DFT results

YZrZn$_{2}$ (space group No. 123), (110) face, t$_{film}$ = 9.6 Å by HISS => work function 3.58 eV
FeRh$_{2}$S$_{4}$ (space group No. 141), Ni replacing Fe, 1 out of 4 by DFT-r2SCAN => near-Fermi-level density of states (DOS, window half-width ≈ 0.4 eV) 0.578 states/eV per atom
Nb$_{5}$Te$_{4}$ (space group No. 87) by DFT-r2SCAN => lattice parameter a 10.37 angstrom, c 3.714 angstrom [experiment: a = 10.231, c = 3.719 Å (Ti5Te4 type)]
Ti4NiZn (space group P4/mmm), (110) surface, 8.4 Å film by DFT-r2SCAN => surface energy 1.93 J/m²
RaMg$_{2}$S$_{3}$ (space group No. 71), (010) face, t$_{film}$ = 13.0 Å by HISS => IP 5.69 eV
CeIr$_{2}$Ge$_{2}$ (space group No. 129), (100) face, t$_{film}$ = 8.4 Å by DFT-PBEsol (remark: doubtful) => near-Fermi-level density of states (DOS, window half-width ≈ 0.2 eV) 1.172 states/eV per atom
Li2MgCoF6 (space group R3) by DFT-r2SCAN => lattice parameter a 5.049 angstrom, c 13.70 angstrom
Sc4Pd2NiZn (space group R-3m), neutral Pd vacancy, 32-atom cell by DFT-HSE06 => near-Fermi-level density of states (DOS, window half-width ≈ 0.4 eV) 0.540 states/eV per atom
Ti4FeRh (space group P4/mmm), (110) surface, 6.4 Å film by DFT-r2SCAN => surface energy 2.24 J/m²
Hf$_{2}$Sn$_{2}$S$_{5}$Se$_{3}$ (space group No. 6), neutral vacancy on the Se sublattice (site 1 of 3), 24 atoms per supercell, pure elements as reference by r²SCAN+D3(BJ) => E$_{form}$ 1.75 eV
ZrTi$_{5}$BSb$_{2}$ (space group No. 38) by DFT-r2SCAN => volume 17.4 Å^3/atom
CoNiCuAl2 (space group P3m1), (11-20) surface, 3.9 Å film by vdW-DF2 => work function 4.31 eV